Computed values

We ran r2SCAN+rVV10 on Bi5 In7 (space group Cm) and found that its closest In–In contact distance is 3.00 Å, its In–Bi nearest-neighbor distance is 3.05 Å and its closest Bi–Bi contact distance is 3.15 Å.
When Na1 Pa3 Rb4 Se8 (space group R-3m) is calculated with r2SCAN+rVV10, the Pa–Se nearest-neighbor distance is 2.89 Å, the Na–Se nearest-neighbor distance is 3.02 Å and the Rb–Se nearest-neighbor distance is 3.36 Å.